DFT results

## zinc-blende gallium(III) arsenide (space group F-43m, no. 216), V(Ga)-B(Ga), charge -2, spin 1/2, about Cs symmetry, nucleus: As with 1 B at 2.16 Å and 3 Ga at 2.49 Å, 3.48 Å from the atom with the most spin
DFT-HSE06 results
remark: the isotropic part lacks core polarization; in a test radical the isotropic part was over 25% off the all-electron value
A_iso(⁷⁵As): 70.1 MHz
⁷⁵As dipolar hyperfine coupling A_dip (A∥ = A_iso + 2A_dip): 15.2 MHz